Computed values

Calculations on CdSnBr₄ in C2/m, monoclinic with DFT (LDA) yield a cell volume per atom of 29.5 Å³/atom.
With DFT-PBEsol, we obtain for the (110) surface of inverse Heusler Mn₂RuSi in F-43m, cubic (film thickness 6.1 Å) (remark: doubtful) a density of states N(E) averaged over approximately E_F ± 0.2 eV of 0.947 states/eV per atom, a spin polarization near the Fermi level of -1.46 % and a largest on-site spin moment of 2.724 Bohr magnetons.
With DFT-PBEsol, we obtain for the (110) surface of LiAsSe₂ in C2/m, monoclinic (film thickness 10.8 Å) a film thickness (nucleus to nucleus) of 8.437 Å.
With DFT-PBEsol, we obtain for the (010) surface of InGaAlAs3 in Imm2 (6.2 Å film) an ionisation energy of 5.03 eV.
With DFT-r2SCAN, we obtain for an As-on-S substitution (next to 4 Hg) in MgHg₂ZnS₄ in Pmm2, orthorhombic (with 25% arsenic) (remark: doubtful) a total spin moment m_s of the cell of 0.429 Bohr magnetons and a largest on-site spin moment of 0.155 Bohr magnetons.
With LAK, we obtain for neutral Ti on the Nb site (site 1 of 2) in Ti₄Nb₃Al₉ in P4/mmm, tetragonal (supercell size: 32 atoms) a density of states N(E) averaged over approximately E_F ± 0.4 eV of 0.545 states/eV per atom.
Calculations on the (10-10) surface of V₃CN₂ in P-3m1, trigonal (film thickness 10.1 Å) with PET-OMat-S (machine-learned potential) yield a surface energy σ of 2.07 J/m^2.
With vdW-DF-C09, we obtain for the (100) surface of ZrMoTe₈ in P422, tetragonal (film thickness 12.9 Å) a surface energy σ of 0.34 J/m^2.